{"compound": "an O vacancy near the interface of amorphous HfO2 on amorphous SiO2 (model 2)", "system": "5.4 Å into the amorphous HfO2 from interface 1, total charge 0, reaction: among the atoms of the O vacancy + H2, a step that breaks Hf-H, Hf-H, Hf-H and Hf-O and forms Hf-H, Hf-H, Hf-O, Hf-H and Hf-O", "method": "r²SCAN+rVV10", "remark": "one path at one site in one model; not checked against measurements", "initial-state energy relative to the isolated neutral site and gas-phase H2 [eV]": -1.67, "ΔE_FS vs. neutral site + H2(g) [eV]": -1.70}
{"compound": "intact Si–O bond close to the SiO2/polar-face 4H-SiC interface in model 3", "system": "0.2 Å into the amorphous SiO2 from interface 1, the Si face, (0001), of 4H-SiC against SiO2, total charge 0, reaction: Si-O + H2 → Si-H + H-O", "method": "r²SCAN+rVV10", "remark": "one path at one site in one model; not checked against measurements", "initial-state energy relative to the isolated neutral site and gas-phase H2 [eV]": -0.06, "apparent activation energy relative to the separated neutral site and gas-phase H2 [eV]": 2.01, "ΔE_FS vs. neutral site + H2(g) [eV]": 0.18}